Computed values

With revTPSS, we obtain for Pb2HfTiO6 (P4/mmm) (remark: doubtful) a m_e* of 0.71 m_0. Calculations on Ca2ZrTiO6 (#99) with MS2 yield a m_e* of 0.79 m_0. With PBEsol, we obtain for Mg3SeTe2 (#21) a m_e* of 0.15 m_0. Calculations on Zn4SSeTe2 (#156) with MS2 yield a m_e* of 0.14 m_0. Calculations on InGa4YN6 (#156) with PBEsol yield a m_e* of 0.14 m_0. Calculations on α-HgI2 (P42/nmc) with LDA (VWN) yield a m_e* of 0.16 m_0. Measurements on HgI2 (phase not stated) find an electron mass of 0.39 m_e (along c, polaron mass, at 5 K or lower, cyclotron resonance). Calculations on inverse spinel magnesium orthostannate (#74) with LAK yield a m_e* of 0.32 m_0. Calculations on cubic lead fluoride (+2.4% equibiaxial strain in (001)) with vdW-DF yield a m_e* of 0.68 m_0. With PBEsol, we obtain for Al2TaNbS8 (#5) (+1.5% equibiaxial strain in (001)) a m_e* of 0.72 m_0. With SCAN, we obtain for In2B3N5 (Fmm2) (at 0.5 GPa) (remark: doubtful) a m_e* of 0.50 m_0. Calculations on In3AlB2N6 (#8) with PBEsol yield a m_e* of 0.21 m_0. Calculations on Sn9Ge3O16 (C222) (on the lattice of Sn9Pb3O16) with r²SCAN yield a m_e* of 0.36 m_0.